Compound & Symmetry & Theory & Result \\
\hline
tetragonal erbium nickel phosphide (ErNi₄P₂) & P4₂/mnm, No. 136 & r2SCAN meta-GGA & perceptual lightness L* 75; CIELAB red-green coordinate a* 2; CIELAB b* (+ yellow, − blue) 8; C*ab 8 \\
tetragonal silver tin selenide (AgSn₃Se₄) & I4/mmm, No. 139 & r²SCAN+rVV10 & resistivity × MFP, worst axis 24.8 ×10⁻¹⁶ Ω m² \\
Mn3Pt12In & P4/mmm & r2SCAN meta-GGA & magnetisation μ0M 0.66 T; spin polarization P at the Fermi energy 20 % \\
cubic intermetallic LaPd₄Sn₁₂ & Im3̄, No. 204 & r2SCAN meta-GGA & real part of the dielectric function at 633 nm -7.7; Im(ε) at 633 nm 32 \\
tetragonal intermetallic Nb₅VSn₂ & P4̄m2, No. 115 & r2SCAN meta-GGA & magnitude of ms(V) with SOC 1.58 μ_B \\
monoclinic C₂H₄O & P2₁/c, No. 14 & r²SCAN+rVV10 & K/μ 1.92; speed of longitudinal sound waves 4.00 km/s; transverse sound velocity 2.22 km/s; average sound velocity 2.47 km/s; Debye temperature (ΘD) 365 K; minimum lattice thermal conductivity κ_min 1.2 W/m·K \\
RbCeSi2O6 & C2/c & r²SCAN+U & density-of-states mass of conduction electrons 24 m0; CB effective density of states at 300 K 2.9e+21 per cm³; CB1–CB2 separation within the CBM spin channel 0.00 eV; exchange splitting between the conduction band minima of the two spin channels 0.72 eV; effective hole mass for density of states calculations 26 m0; 300 K effective density of valence-band states NV 3.4e+21 per cm³ \\
monoclinic CsH₅P₂O₆ & C2/c, No. 15 & r²SCAN with spin–orbit coupling & spin splitting ΔEVB 0.00 meV; valence-band spin-splitting coefficient α 0.00 eV Å; spin-splitting energy ΔE (CB) 0.00 meV; coefficient α of the linear-in-k spin splitting in the conduction band 0.00 eV Å \\